In experiments on BaSi2 (orthorhombic), the band gap is 1.3 eV (polycrystal, resistivity vs temperature). Within r2SCAN, barium silicide (BaSi2) [P6_3/mmc, #194] is found to have a computed energy gap of 0.00 eV.

Within r2SCAN, ordered Ba0.5Ca0.5Ir2 [F-43m, #216] is found to have a largest atomic magnetic moment of 0.26 Bohr magnetons, a spontaneous magnetization of 0.10 T, an absolute DOS spin polarization at EF of 5 % and a min(E_non-FM) − EFM of 6 meV per magnetic atom.

Within r²SCAN+U, Ni4O9V2 [P-3c1, #165] is found to have a bulk modulus B0 of 197 GPa.

Sr2Ni5Ge3 [R-3m] was studied in r2SCAN, where its magnetic moment per atom equals 0.00 μ_B/atom.